Calculated properties

crystal & symmetry & functional & result \\
\hline
KGeSb & P63mc & r²SCAN+rVV10 & bulk modulus K 31 GPa \\
LaAuPb & F-43m & r²SCANh & E$_{form}$ -0.93 eV per atom \\
orthorhombic ordered Sn$_{0.25}$Ge$_{0.25}$Si$_{0.5}$ & I2$_1$2$_1$2$_1$, #24 & HSE06 hybrid DFT & computed band gap 0.99 eV \\
orthorhombic Al$_2$O$_5$Sn & Cmcm, #63 & r2SCAN meta-GGA & computed direct gap E$_g$^dir 4.13 eV \\